{"formula": "amorphous InGaZnO4 (cooled at 270 K/ps)", "case": "O atom (bonded to 1 In and 2 Ga; 3.48 Å from the defect) at interstitial H (charge -1; as a hydroxyl; nearest metals Zn at 2.4 Å, Ga at 2.4 Å, Ga at 2.5 Å, In at 2.7 Å and Zn at 2.7 Å)", "xc": "HSE06 on r2SCAN geometries", "remark": "such values missed their lab check; a learned potential made the glass; the structure isn't a minimum in HSE06; it may ionize in a larger cell; metals trap two of the electrons, and in HSE06 such forms are almost never as stable as charge +1", "¹⁷O quadrupole coupling constant (C_Q) [MHz]": 5.77}